Al2As2GeSi [P3m1]
functional: r²SCAN
density: 3.76 g/cm³
cohesive energy: 3.94 eV/atom